Calculated properties

crystal; case; method; remark; result
non-crystalline TiO2 with 4.1 surface OH groups per square nanometer; "reaction Ru(tmm)(CO)3 → Ru(tmm)(CO)2* + CO (Ru(tmm)(CO)3 = tricarbonyl(trimethylenemethane)ruthenium) at a full inhibitor layer of trimethoxy(propyl)silane (bound by Si(nPr)(OMe)3 + H* → SiC5H13O2* + CH4O; 2.0 per nm²), less one molecule per cell,, 1.46 nm² supercell"; r2SCAN+rVV10; "an unconfirmed saddle; one patch of a glass that a learned potential made"; "reacting Ru-O distance at the transition state 2.69 Å; reacting Ru-C distance at the transition state 2.81 Å"
amorphous SiO2 with 4.1 OH per nm²; "reaction Ru(chd)(CO)3 → Ru(chd)(CO)2* + CO (Ru(chd)(CO)3 = tricarbonyl(1,3-cyclohexadiene)ruthenium) at a full inhibitor layer of trimethoxy(propyl)silane (bound by Si(nPr)(OMe)3 + H* → SiC5H13O2* + CH4O; 2.8 per nm²), less one molecule per cell,, 1.45 nm² cell"; r2SCAN+rVV10; "an unconfirmed saddle; one patch of a glass that a learned potential made; the slab has a lower form"; "reacting Ru-O distance at the transition state 2.62 Å; reacting Ru-C distance at the transition state 2.75 Å"
W native oxide, modeled as a-WO3 with 4.1 OH/nm²; "reaction [C5H13O2Si]* + Ru(tmm)(CO)3 → [C5H13O2Si]Ru(tmm)(CO)2* + CO (Ru(tmm)(CO)3 = tricarbonyl(trimethylenemethane)ruthenium) at a full inhibitor layer of trimethoxy(propyl)silane (bound by Si(nPr)(OMe)3 + H* → SiC5H13O2* + CH4O; 2.0 per nm²), 1.46 nm² supercell"; r2SCAN+rVV10; "an unconfirmed saddle; one patch of a glass that a learned potential made"; "reacting Ru-O distance at the transition state 2.67 Å; reacting Ru-C distance at the transition state 2.70 Å"
amorphous MoO3 with 4.1 OH per nm² (a model of molybdenum's native oxide); "reaction Ru(tmm)(CO)3 → Ru(tmm)(CO)2* + CO (Ru(tmm)(CO)3 = tricarbonyl(trimethylenemethane)ruthenium) at a full inhibitor layer of 3-hexyne (bound by hexyne + H* → C6H11*; 2.7 per nm²), 1.46 nm² cell"; r2SCAN+rVV10; "an unconfirmed saddle; one patch of a glass that a learned potential made"; "reacting Ru-O distance at the transition state 2.47 Å; reacting Ru-C distance at the transition state 2.74 Å"
native cobalt oxide, modelled as wurtzite CoO(0001) with 5.7 bridging OH/nm²; "reaction Ru(tmm)(CO)3 → Ru(tmm)(CO)2* + CO (Ru(tmm)(CO)3 = tricarbonyl(trimethylenemethane)ruthenium) at a full inhibitor layer of acetylacetone (enol) (bound by Hacac + OH* → C5H7O2* + H2O; 2.8 per nm²), 1.40 nm² supercell"; r2SCAN+rVV10; -; "reacting Ru-O distance at the transition state 2.96 Å; reacting Ru-C distance at the transition state 3.05 Å"
bare Ru(0001); "reaction RuO4 → RuO3* + O* at a full inhibitor layer of CF3COOH (bound by CF3COOH → C2O2F3* + ½ H2; 6.3 per nm²), less one molecule per cell,, 1.57 nm² cell"; r2SCAN+rVV10; the inhibitors move aside, over an unknown barrier; "reacting Ru-O distance at the transition state (shorter of two) 2.06 Å; reacting Ru-O distance at the transition state (longer of two) 2.16 Å"
amorphous Si3N4 with 4.3 NH2 and 4.3 NH per nm²; "reaction [C4H11O3Si]* + Ru(tmm)(CO)3 → [C4H11O3Si]Ru(tmm)(CO)2* + CO (Ru(tmm)(CO)3 = tricarbonyl(trimethylenemethane)ruthenium) at a full inhibitor layer of butyltrihydroxysilane (bound by Si(nBu)(OH)3 + NH2* → SiC4H11O3* + NH3; 3.4 per nm²), 1.16 nm² cell"; r2SCAN+rVV10; "one patch of a glass that a learned potential made; the slab has a lower form"; "reacting Ru-O distance at the transition state 2.69 Å; reacting Ru-C distance at the transition state 2.59 Å"